We ran G₀W₀@r2SCAN on In₂SnTe (space group I4̄2d) (start: r²SCAN) and found that its minimum over k of E_c(k) − E_v(k) in r2SCAN-based G0W0 is 0.45 eV and its energy difference between the lowest direct and fundamental quasiparticle gaps (G₀W₀, r²SCAN starting point) is 0.00 eV.
We ran rev-vdW-DF2 on Ho₂Hg (space group Pnma) (remark: 4f moments left out) and found that its magnetic moment is 0.00 μB per atom.
We ran r2SCAN meta-GGA on Fe₆CoAl (space group P4/mmm) and found that its formation energy from the elements is -0.14 eV/atom.
When SrCo2Ge2 (space group I4/mmm) is calculated with DFT-LDA, the average volume per atom is 16.4 A^3/atom.